1. Ta3Pb3C4Ge2 (space group No. 156): r2SCAN+rVV10 volumetric mass density 9.924 g/cm³, average nearest-neighbour interatomic distance 2.239 angstrom, cell length a 3.476 angstrom, unit-cell edge length c 21.71 angstrom, average distance from the Ta site to its first coordination shell 2.081 angstrom
2. γ-MoC (space group P-6m2): SevenNet-0 (machine-learned potential) bulk modulus K 352 GPa
3. Zr4O7Te (space group No. 25), +1.2% uniaxial deformation along [010]: PBEsol cell length a 3.469 angstrom, lattice parameter b 3.814 angstrom, unit-cell edge length c 12.85 angstrom, volumetric mass density 5.904 g/cm³, average nearest-neighbour interatomic distance 2.108 angstrom, minimum first-shell distance around O 1.975 angstrom
4. NbWTaSi6 (space group No. 42): PBEsol V/N 14.1 Å³ per atom
5. Cr4GaSiC2 (space group P-6m2): RPBE DOS near EF (about ±0.2 eV) 0.863 states/eV per atom
6. ordered SnZnSe1.5Te0.5 (space group No. 47): PBE computed band gap 0.00 eV
7. inverse spinel Mg2SnO4 (space group No. 74), +1.5% [010]/[001] shear strain: HSE06@PBE computed band gap 4.16 eV
8. CrMoO6 (space group No. 123): PBEsol (remark: doubtful) net magnetization 0.00 μ_B/atom
9. In6TeSSe4 (space group No. 8), under biaxial strain of -3.6% in the (001) plane, other dimensions fixed: PBE+D3(BJ) average nearest-neighbour interatomic distance 2.649 angstrom, minimum first-shell distance around S 2.559 angstrom, maximum distance from S to its first-shell neighbors 2.578 angstrom
10. Mo3ReS5Se3 (space group No. 8), under biaxial strain of +2.4% in the (100) plane, other dimensions fixed: GFN1-xTB (tight binding) DOS near EF (about ±0.4 eV) 0.254 states/eV per atom
11. CaGe2 (space group I4/mmm): PBE DOS near EF (about ±0.2 eV) 0.438 states/eV per atom, Fermi-surface average of vF 8.650 10⁵ m/s, Voigt–Reuss–Hill shear modulus 17.19 GPa, aggregate Young's modulus Y (VRH) 46.29 GPa, E − E(R-3m) 181.4 meV per atom, Poisson's ratio (Hill) 0.346
12. In2SSeTe (space group No. 160): PBE+D3(BJ) (remark: doubtful: the result may have an error that comes from the set-up or the analysis) average distance from the In site to its first coordination shell 2.778 angstrom